First-principles data

| Crystal | Space group | Method | Remark | Energy of mixing ΔE_mix (reference states: Hf3N2O3 and Ge3N2O3, both in space group Cmcm) [meV atom⁻¹] |
|---|---|---|---|---|
| Hf3Ge3N4O6 | No. 38 | r2SCAN+rVV10 | doubtful: the cell and its end members may not have kept one structure | 110.5 |
| Hf2GeN2O3 | No. 36 | PBEsol | doubtful: the cell and its end members may not have kept one structure | 74.88 |